Calculated properties

tetragonal Ti₂HfZn (I4/mmm) by LDA → density of states within about 0.2 eV of the Fermi energy 0.806 states/eV per atom, ⟨vF⟩ 2.373 10⁵ m/s
orthorhombic FeNi₅ (Cmmm), on the lattice of PdNi5 by MACE-MPA-0 (machine-learned potential) → lowest q = 0 optical phonon frequency ν_opt (minus sign if imaginary) 144.9 cm^-1